Q: What does r²SCAN give for wurtzite GaN with La on 16.7% of the cation sites ((0001) film at -3% biaxial strain, one quasi-random Ga40La8N48 cell, single domain) (remark: the same calculation in r2SCAN+rVV10 missed its lab check)?
A: The piezoelectric constant d33,f of a clamped film (along its normal) is 1.29 pm/V.

Q: What does GGA-PBEsol give for Pca2₁ HfO2:N (3.12% anion-site substitution, 1.56% of O sites vacant for charge compensation) ((001) layer strained +2% along both in-plane axes, Hf32O61N2 cell, single ferroelectric domain, long axis labeled 1, polarized along axis 3 relative to the fluorite structure) (remark: not checked against measurements)?
A: The piezoelectric constant d33,f of a clamped film (along its normal) is -4.58 pm/V.

Task: estimate the r²SCAN result for wurtzite GaN with 8.33% La on the cation sublattice ((0001) film, -3% biaxial strain, one Ga44La4N48 SQS, single-domain) (remark: the same calculation in r2SCAN+rVV10 missed its lab check).
Answer: piezoelectric constant d33,f of a clamped film (along its normal) 1.22 pm/V

Task: estimate the r²SCAN result for polar orthorhombic (Pca21) Hf0.5Zr0.5O2 with Ga on 6.25% of the cation sites and compensating vacancies on 1.56% of the O sites ((111) layer strained biaxially by +2%, random alloy modelled by a single Hf15Zr15Ga2O63 SQS, no domain walls, long axis as 1 and polarization direction as 3, fluorite taken as the nonpolar reference) (remark: not checked against measurements; functionals disagree widely).
Answer: piezoelectric constant d33,f of a clamped film (along its normal) 3.35 pm/V

Task: estimate the r²SCAN+rVV10 result for polar orthorhombic (Pca21) Hf0.5Zr0.5O2 with Sr on 3.12% of the cation sites and compensating vacancies on 1.56% of the O sites ((001) layer strained biaxially by -2%, random alloy modelled by a single Zr16Hf15SrO63 SQS, no domain walls, long axis as 1 and polarization direction as 3, fluorite taken as the nonpolar reference) (remark: not checked against measurements).
Answer: piezoelectric constant d33,f of a clamped film (along its normal) -2.46 pm/V

Task: estimate the DFT-LDA result for wurtzite Al0.75Sc0.25N with Ga on 8.33% of the cation sites ((0001) film at -2% biaxial strain, one quasi-random Al32Sc12Ga4N48 cell, single domain) (remark: the same calculation in r2SCAN+rVV10 missed its lab check).
Answer: piezoelectric constant d33,f of a clamped film (along its normal) 5.73 pm/V

Task: estimate the GGA-PBEsol result for polar orthorhombic (Pca21) Hf0.5Zr0.5O2 with Ba on 3.12% of the cation sites and compensating vacancies on 1.56% of the O sites ((111) layer strained biaxially by +1%, random alloy modelled by a single Zr16Hf15BaO63 SQS, no domain walls, long axis as 1 and polarization direction as 3, fluorite taken as the nonpolar reference) (remark: not checked against measurements).
Answer: piezoelectric constant d33,f of a clamped film (along its normal) -2.08 pm/V

Q: What does r²SCAN+rVV10 give for polar orthorhombic (Pca21) Hf0.5Zr0.5O2 with Y on 6.25% of the cation sites and compensating vacancies on 1.56% of the O sites ((001) layer strained biaxially by +3%, random alloy modelled by a single Hf15Zr15Y2O63 SQS, no domain walls, long axis as 1 and polarization direction as 3, fluorite taken as the nonpolar reference) (remark: not checked against measurements)?
A: The piezoelectric constant d33,f of a clamped film (along its normal) is -7.55 pm/V.

Task: estimate the GGA-PBEsol result for the polar Pca2₁ phase of ZrO2 with 6.25 cat.% Y and 6.25 cat.% Nb ((001) layer strained biaxially by 0%, random alloy modelled by a single Zr28Y2Nb2O64 SQS, no domain walls, long axis as 1 and polarization direction as 3, fluorite taken as the nonpolar reference) (remark: not checked against measurements).
Answer: piezoelectric constant d33,f of a clamped film (along its normal) -4.59 pm/V

Task: estimate the GGA-PBEsol result for polar orthorhombic (Pca21) ZrO2 with Al on 6.25% of the cation sites and Ta on 6.25% of the cation sites ((001) film at -2% biaxial strain, one quasi-random Zr28Al2Ta2O64 cell, single domain, axis 1 the long one and 3 along the polarization as counted from fluorite) (remark: not checked against measurements; functionals disagree widely).
Answer: piezoelectric constant d33,f of a clamped film (along its normal) -2.62 pm/V

Task: estimate the r²SCAN result for polar orthorhombic (Pca21) Hf0.5Zr0.5O2 with Ga on 12.5% of the cation sites and compensating vacancies on 3.12% of the O sites ((001) layer strained biaxially by -2%, random alloy modelled by a single Hf14Zr14Ga4O62 SQS, no domain walls, long axis as 1 and polarization direction as 3, fluorite taken as the nonpolar reference) (remark: not checked against measurements).
Answer: piezoelectric constant d33,f of a clamped film (along its normal) -2.27 pm/V

Task: estimate the r²SCAN result for polar orthorhombic (Pca21) ZrO2 with Lu on 6.25% of the cation sites and compensating vacancies on 1.56% of the O sites ((111) layer strained biaxially by 0%, random alloy modelled by a single Zr30Lu2O63 SQS, no domain walls, long axis as 1 and polarization direction as 3, fluorite taken as the nonpolar reference) (remark: not checked against measurements).
Answer: piezoelectric constant d33,f of a clamped film (along its normal) -1.70 pm/V

Task: estimate the GGA-PBEsol result for polar orthorhombic (Pca21) ZrO2 with Sc on 6.25% of the cation sites and compensating vacancies on 1.56% of the O sites ((001) layer strained biaxially by +2%, random alloy modelled by a single Zr30Sc2O63 SQS, no domain walls, long axis as 1 and polarization direction as 3, fluorite taken as the nonpolar reference) (remark: not checked against measurements).
Answer: piezoelectric constant d33,f of a clamped film (along its normal) -5.99 pm/V

Task: estimate the DFT-LDA result for wurtzite Al0.67Sc0.33N with Y on 16.7% of the cation sites ((0001) film at -3% biaxial strain, one quasi-random Al24Sc16Y8N48 cell, single domain) (remark: the same calculation in r2SCAN+rVV10 missed its lab check).
Answer: piezoelectric constant d33,f of a clamped film (along its normal) 11.65 pm/V

Q: What does GGA-PBEsol give for HfO2:Sn (Pca2₁, Sn on 6.25% of cation sites) ((111) layer strained biaxially by +2%, random alloy modelled by a single Hf30Sn2O64 SQS, no domain walls, long axis as 1 and polarization direction as 3, fluorite taken as the nonpolar reference) (remark: not checked against measurements)?
A: The piezoelectric constant d33,f of a clamped film (along its normal) is -1.62 pm/V.

Q: What does r²SCAN give for polar orthorhombic (Pca21) HfO2 with Gd on 12.5% of the cation sites and compensating vacancies on 3.12% of the O sites ((111) film at -2% biaxial strain, one quasi-random Hf28Gd4O62 cell, single domain, axis 1 the long one and 3 along the polarization as counted from fluorite) (remark: not checked against measurements)?
A: The piezoelectric constant d33,f of a clamped film (along its normal) is -2.66 pm/V.

Q: What does r²SCAN give for polar orthorhombic (Pca21) HfO2 with Mn on 9.38% of the cation sites and compensating vacancies on 4.69% of the O sites (no applied stress, random alloy modelled by one Hf29Mn3O61 SQS, single-domain, axis convention: 1 the longest axis, 3 parallel to P on the fluorite-referenced branch) (remark: not checked against measurements; the polar phase is strongly distorted)?
A: The piezoelectric constant d33,f of a clamped film (along c) is 2.05 pm/V.

Q: What does DFT-LDA give for orthorhombic Pca2₁ ZrO2 (biaxially strained (0%) (101) film, monodomain state, direction 1 the long axis and direction 3 the polar axis, with P measured from fluorite) (remark: not checked against measurements)?
A: The piezoelectric constant d33,f of a clamped film (along its normal) is -3.49 pm/V.

Task: estimate the r²SCAN result for wurtzite-type AlN with zinc substituted on 16.7% and zirconium on 16.7% of the cation sites ((0001) film, -1% biaxial strain, one Al32Zn8Zr8N48 SQS, single-domain) (remark: the same calculation in r2SCAN+rVV10 missed its lab check).
Answer: piezoelectric constant d33,f of a clamped film (along its normal) 6.06 pm/V

Task: estimate the GGA-PBEsol result for ZrO2:Ti (Pca2₁, Ti on 6.25% of cation sites) ((111) layer strained biaxially by -2%, random alloy modelled by a single Zr30Ti2O64 SQS, no domain walls, long axis as 1 and polarization direction as 3, fluorite taken as the nonpolar reference) (remark: not checked against measurements).
Answer: piezoelectric constant d33,f of a clamped film (along its normal) -2.84 pm/V

Task: estimate the r²SCAN+rVV10 result for wurtzite AlN with 16.7% Y on the cation sublattice ((0001) film, +3% biaxial strain, one Al40Y8N48 SQS, single-domain) (remark: this method missed its lab check).
Answer: piezoelectric constant d33,f of a clamped film (along its normal) 9.69 pm/V

Q: What does GGA-PBEsol give for polar orthorhombic (Pca21) Hf0.5Zr0.5O2 with Y on 6.25% of the cation sites and Ta on 6.25% of the cation sites ((001) film at 0% biaxial strain, one quasi-random Hf14Zr14Y2Ta2O64 cell, single domain, axis 1 the long one and 3 along the polarization as counted from fluorite) (remark: not checked against measurements)?
A: The piezoelectric constant d33,f of a clamped film (along its normal) is -3.99 pm/V.

Task: estimate the r²SCAN result for w-AlN with 6.25% Hf and 2.08% compensating vacancies on the cation sublattice ((0001) film, +1% biaxial strain, one Al44Hf3N48 SQS, single-domain) (remark: the same calculation in r2SCAN+rVV10 missed its lab check).
Answer: piezoelectric constant d33,f of a clamped film (along its normal) 6.29 pm/V

Task: estimate the r²SCAN result for wurtzite Al0.75Sc0.25N with 8.33% B on the cation sublattice ((0001) film, +1% biaxial strain, one Al32Sc12B4N48 SQS, single-domain) (remark: the same calculation in r2SCAN+rVV10 missed its lab check).
Answer: piezoelectric constant d33,f of a clamped film (along its normal) 10.90 pm/V

Q: What does r²SCAN give for wurtzite Al0.75Sc0.25N with Y on 16.7% of the cation sites ((0001) film at -1% biaxial strain, one quasi-random Al28Sc12Y8N48 cell, single domain) (remark: the same calculation in r2SCAN+rVV10 missed its lab check)?
A: The piezoelectric constant d33,f of a clamped film (along its normal) is 10.37 pm/V.

Task: estimate the GGA-PBEsol result for Hf0.5Zr0.5O2:Ce (Pca2₁, Ce on 12.5% of cation sites) ((111) layer strained biaxially by -2%, random alloy modelled by a single Hf14Zr14Ce4O64 SQS, no domain walls, long axis as 1 and polarization direction as 3, fluorite taken as the nonpolar reference) (remark: not checked against measurements).
Answer: piezoelectric constant d33,f of a clamped film (along its normal) -3.99 pm/V

Task: estimate the DFT-LDA result for Hf0.5Zr0.5O2:Si (Pca2₁, Si on 6.25% of cation sites) ((111) layer strained biaxially by -1%, random alloy modelled by a single Hf15Zr15Si2O64 SQS, no domain walls, long axis as 1 and polarization direction as 3, fluorite taken as the nonpolar reference) (remark: not checked against measurements).
Answer: piezoelectric constant d33,f of a clamped film (along its normal) -2.81 pm/V

Q: What does r²SCAN give for polar orthorhombic (Pca21) Hf0.5Zr0.5O2 with Ca on 3.12% of the cation sites and compensating vacancies on 1.56% of the O sites ((001) layer strained biaxially by 0%, random alloy modelled by a single Zr16Hf15CaO63 SQS, no domain walls, long axis as 1 and polarization direction as 3, fluorite taken as the nonpolar reference) (remark: not checked against measurements)?
A: The piezoelectric constant d33,f of a clamped film (along its normal) is -3.14 pm/V.

Q: What does r²SCAN give for polar orthorhombic (Pca21) Hf0.5Zr0.5O2 with Sc on 12.5% of the cation sites and compensating vacancies on 3.12% of the O sites ((001) layer strained biaxially by 0%, random alloy modelled by a single Hf14Zr14Sc4O62 SQS, no domain walls, long axis as 1 and polarization direction as 3, fluorite taken as the nonpolar reference) (remark: not checked against measurements; functionals disagree widely)?
A: The piezoelectric constant d33,f of a clamped film (along its normal) is -1.38 pm/V.

Q: What does r²SCAN give for wurtzite BeO with 41.7% Mg on the cation sublattice (σ = 0, monodomain, single SQS configuration, Be28Mg20O48) (remark: not checked against measurements)?
A: The piezoelectric constant d33,f of a clamped film (along c) is 9.37 pm/V.

Task: estimate the r²SCAN+rVV10 result for wurtzite AlN with Sc on 25% of the cation sites ((0001) film at +1% biaxial strain, one quasi-random Al36Sc12N48 cell, single domain) (remark: not checked against measurements).
Answer: piezoelectric constant d33,f of a clamped film (along its normal) 11.45 pm/V

Task: estimate the r²SCAN result for orthorhombic Pca2₁ Hf0.5Zr0.5O2 ((101) layer strained biaxially by +3%, random alloy modelled by a single Hf16Zr16O64 SQS, no domain walls, long axis as 1 and polarization direction as 3, fluorite taken as the nonpolar reference) (remark: not checked against measurements; functionals disagree widely).
Answer: piezoelectric constant d33,f of a clamped film (along its normal) -2.74 pm/V